Calculated properties

an interstitial O atom at the asymmetrical (3 4̄ 0)/(2 1̄1 10) boundary of a Σ75 (52.2°) bicrystal of CsCl-type RuAl (position 115 in the MLIP stability order of 127 sites (most stable = 1), coverage of 0.75 solute atoms per nm²) was studied in PBEsol (remark: not checked against measurements), where its ΔE_seg relative to the lowest-energy bulk site in RuAl (negative values favor segregation) equals 0.41 eV.